When beta-GaNi is calculated with r2SCAN, the shear modulus G is 51 GPa and the Young modulus is 140 GPa.
When InAsSe [Pnma, No. 62] is calculated with vdW-DF3-opt2, the density ρ is 5.58 g/cm^3 and the energy relative to competing phases is 38 meV per atom.
We ran r2SCAN+rVV10 on Sc₃RbSe₄ [P6₃/mmc, No. 194] and found that its bulk modulus B0 is 62 GPa.
When Cu2CdGeTe3S [Cm] is calculated with HSE06, the ΔHf is -0.3 eV/atom.